Computed values

Crystal & Method & Remark & Reaction energy (each species adsorbed separately) [eV] \\
\hline
the reaction Ta(NH3)I* → Ta(NH2)I* + H* on N-terminated ε-TaN(10-11) & rev-vdW-DF2 & this method puts whole depositions too far uphill & -1.44 \\